α-FeP4 (P21/c): theory against experiment

Band gap. Calculations give 0.88 eV with RPBE, 0.88 eV with DFT-PBE, 1.30 eV with r²SCAN+DMFT at 600 K with a fixed double counting, paramagnetic, on the r²SCAN structure, 0.90 eV with DFT (LDA), 1.28 eV with GW (G₀W₀@r²SCAN), 4.82 eV with CAM-B3LYP, on the r²SCAN structure, 1.13 eV with PBEsol-1/2, on the r²SCAN structure, 1.14 eV with G₀W₀@PBE, on the r²SCAN structure, 0.90 eV with DFT-PBEsol, 2.04 eV with DFT-HSE06, 1.69 eV with DD-r²SCANH, on the r²SCAN structure, 1.23 eV with DFT-r2SCAN, 1.55 eV with PBEsol with ACBN0's U's, on the r²SCAN structure and 0.89 eV with optB88-vdW. Measurements give 0.32 eV (monoclinic, 300 K, thermal gap, twice the resistivity activation energy, resistivity vs temperature).

Density. Calculations give 4.15 g/cm³ with DFT-r2SCAN. Measurements give 4.13 g/cm³ (monoclinic, 298 K, X-ray density).